Simulation summary

Calculations on AlICl4 (#15) with r²SCAN+D4 yield a volume of 32.0 Å³ per atom.
With r²SCAN, we obtain for SrGaAsO (#160) a net moment of 0.00 μB per atom.
With r²SCAN, we obtain for hexagonal BaTiO3 (#194) a calculated Kane energy of the transition across the least direct gap of 0.00 eV.
Calculations on ordered Sn0.5Ge0.5Te (#8) with r²SCAN yield an electronic permittivity of 39.42.